Computed values

Crystal  Symmetry  Theory  Remark  Mixing enthalpy with respect to P21/m NbTe3 and P21/m NbSe3 [meV/atom]
Nb2TeSe5  Pm  rev-vdW-DF2  doubtful  9.172